Calculated properties

When the (0001) face of hexagonal ZrNi2Sb in P63/mmc (outermost layer a half-occupied layer of Ni, subsurface Zr) is calculated with r2SCAN, the work function is 4.03 eV.
When the (10-11) face of rhombohedral Ta4ScC5 in R-3m (outermost layer C, subsurface Ta, C, C, Ta and Ta) is calculated with r2SCAN, the work function is 5.41 eV.